Au, (110) slab, 22.9 Å film by EAM (force field) → surface energy γ 0.7 J/m2; vs experiment: Au (Fm-3m): mean surface energy = 1.35 J/m²